Computed values

In2RuO6 in Pbcn
functional: r2SCAN
magnetization M: 0.0 Bohr magnetons per atom

Cu2Mo2O5 in Pmm2
functional: r2SCAN
magnetization M: 0.0 Bohr magnetons per atom